| Crystal | Case | Functional | Remark | Average low-frequency dielectric constant at constant strain | Static dielectric constant along the long a axis at fixed strain | Static dielectric tensor component ε_22 at constant strain | ε_33^S (static, polar axis c) |
|---|---|---|---|---|---|---|---|
| polar orthorhombic (Pca21) ZrO2 with Al on 9.38% of the cation sites and V on 9.38% of the cation sites | relaxed lattice parameters and positions (zero stress), one Zr26Al3V3O64 SQS, no configurational averaging | r2SCAN+rVV10 | the polar phase is strongly distorted; linear only in small fields | 39.6 | 35.6 | 34.8 | 48.5 |